Simulation summary

Within MS-PBEl, Cs$_2$H$_2$Te (C2/c) (+2% isotropic strain within the (010) plane) is found to have a calculated smallest valence-to-conduction band gap at the same k-point of 3.253 eV.
Experiment gives CuInS2 (tetragonal, I-42d) a band gap of 1.5 eV (direct). Within HSE06, CuAu-ordered CuInS$_2$ is found to have a calculated E$_g$ of 1.17 eV.
Within WC, InGaAs$_2$ (Pmm2) (remark: doubtful) is found to have a mean carrier speed at the Fermi energy of 10.52 10⁵ m/s.
MnRhGa (Pnma) was studied in PBEsol (remark: not the ground state), where its mean atomic volume equals 13.3 Å3/atom.
Ga$_2$Al$_2$AsSb$_3$ (C2) was studied in HSEsol, where its calculated E$_g$ equals 1.23 eV.
HfWB$_2$ (Amm2) was studied in PET-OMat-S (machine-learned potential), where its formation energy equals -0.64 eV atom⁻¹.
MnGa$_2$Al$_6$ (P$\bar{6}$2c) was studied in r2SCAN, where its mean atomic volume equals 15.2 Å3/atom.
Within MACE-MPA-0 (machine-learned potential), Ti$_2$Mo$_5$ (R$\bar{3}$m) (remark: without LO-TO splitting) is found to have a highest optical phonon frequency at Γ of 285 cm-1.
BiAlPAs (Pmm2) was studied in rVV10 (remark: doubtful: it includes the strain energy of another functional's geometry), where its formation energy equals -0.04 eV atom⁻¹.
Within HSE06, Ti3Al (P63/mmc) (+1.8% shear strain between [1-100] and [0001]) (remark: doubtful: the cells may be in different spin or electronic states, so their differences needn't come from the stated change) is found to have an E$_{strained}$ − E$_{unstrained}$ of -0.087 meV atom⁻¹.
Within r2SCAN, CsKIn$_2$F$_6$ (R3) (+2.4% (10$\bar{1}$0) biaxial strain, out-of-plane dimension fixed) is found to have an E$_{strained}$ − E$_{unstrained}$ of 3.522 meV atom⁻¹ and a mean in-plane stress σ$_∥$ (positive = tensile) of 1.573 GPa.
A two-dimensional crystal of TiCl$_3$ (uniaxial strain of +4% parallel to the shortest primitive vector) was studied in WC, where its total magnetic moment per atom equals 0.25 μ_B/atom.
Within TASK, Ag2HfSeO6 (Fm-3m) is found to have an electron effective mass m* of 0.46 m₀.
Within EAM (force field), CoPtNi$_6$ (P$\bar{6}$m2) (remark: without LO-TO splitting) is found to have a highest optical phonon frequency at Γ of 307 cm-1.
In the lab, Kr (solid, Fm-3m) shows a band gap of 11.6 eV (single crystal). Kr (P6$_3$/mmc) was studied in r²SCAN+D3(BJ), where its calculated smallest valence-to-conduction band gap at the same k-point equals 8.045 eV.
In the lab, CO2 (cubic) at ambient pressure shows a refractive index of 1.4 (at 589 nm, solid CO2). Within PBEsol+D3(BJ), CO2 (P42/mnm) (at 8 GPa) is found to have an E$_{onset}$ (α = 10 μm⁻¹) of 7.532 eV, a spectral reflectance at 589 nm of 7.197 %, a RI at 589 nm of 1.733, an extinction coefficient κ (λ = 589 nm) of 0.000, a RI at 193 nm of 2.116 and an extinction coefficient κ (λ = 193 nm) of 0.000.
USbBi (P4/nmm) (+1.2% biaxial strain in the (001) plane) was studied in r2SCAN (remark: doubtful: the cell isn't fully relaxed), where its calculated E$_g$ equals 0.00 eV.
Ag$_8$Al$_3$Ga$_3$ (Pm) (Pm ordered phase, 58% dissimilar pairs) was studied in r²SCAN+D4+SOC (remark: doubtful: it includes the strain energy of another functional's geometry), where its formation energy equals 0.01 eV atom⁻¹.
Within PBEsol, USSe (Pnma) (+1% strain applied along the [100] axis) is found to have a mean atomic volume of 20.5 Å3/atom.
Within TM, TaMnC (P-62m) is found to have a mean atomic volume of 10.3 Å3/atom.
Within M06-SX, 2H-barium nickel trioxide (P6₃/mmc) (ε_biax = +2% in the (0001) plane, all other strains zero) is found to have a calculated smallest valence-to-conduction band gap at the same k-point of 3.797 eV.
Within rSCAN, Sr$_2$CuSb$_2$O$_8$ (C2/m) (constrained to the Sr$_2$CuP$_2$O$_8$ lattice) is found to have a largest local magnetic moment (spin contribution) of 0.628 Bohr magnetons.
KBi$_2$NbSe$_6$ (C2/m) was studied in r2SCAN (remark: doubtful: it includes the strain energy of another functional's geometry), where its formation energy equals -0.64 eV atom⁻¹.
Within HSE06, HfTaSi4C6 (Cm) is found to have a calculated E$_g$ of 0.00 eV.
Within LAK, Sr2SnRuO6 (C2/m) is found to have a D(E) averaged from about 0.2 eV below to about 0.2 eV above E$_F$ of 0.400 states/eV per atom, a DOS spin polarization near E$_F$ of -100 % and a largest local magnetic moment (spin contribution) of 1.439 Bohr magnetons.
Within HSE06, V4Pd (Fmmm) is found to have a frequency of the lowest Γ-point optical mode (negative values denote imaginary frequencies) of 30.30 cm-1.
Si$_4$Ge$_3$Sn (Amm2) (at p = 2 GPa) was studied in HSE06, where its mean atomic volume equals 22.2 Å3/atom.
NpSi (P2$_1$/m) was studied in PBEsol+SOC, where its total magnetic moment per atom equals 0.00 μ_B/atom.
InGaN$_2$ (R3m) (applied [11$\bar{2}$0]–[1$\bar{1}$00] shear of +2.4%) was studied in r2SCAN, where its E$_{strained}$ − E$_{unstrained}$ equals 2.056 meV atom⁻¹ and its shear stress component equals 2.023 GPa.
Within MACE-MPA-0 (machine-learned potential), PbGeSeO6 (P312) (-1.5% uniaxial strain along [0001]) is found to have a mean atomic volume of 13.2 Å3/atom.
Within HSE06, BeCd$_5$Se$_6$ (P3m1) is found to have a formation energy of -0.71 eV atom⁻¹.
MgZnS$_2$ (P$\bar{4}$m2) (+1.5% (001) biaxial strain, out-of-plane dimension fixed) was studied in evGW0@PBEsol, where its calculated smallest valence-to-conduction band gap at the same k-point equals 4.071 eV.